DFT results

Compound	Case	Method	C–C bond length in the adsorbate [Å]
Al(Me-amd)(CH3) adsorbed on Al/Cu-terminated θ-CuAl2(101)	Me-amd: N,N'-dimethylacetamidinate	rev-vdW-DF2	1.49